lithium lanthanum copper germanide LiLaCuGe2 (space group I-4m2) / r²SCAN / bulk modulus 77 GPa
Zr2Ag (space group I4/mmm) / r2SCAN+rVV10 / bulk modulus 111 GPa